* Nb₃V₃Al₂ (space group I4mm): HSE03 computed bandgap energy 0.00 eV
* SiN2 (space group Pa-3), -1% uniaxial strain along [111]: DFT-r2SCAN (remark: without LO-TO splitting) highest optical phonon frequency at Γ 1037 cm-1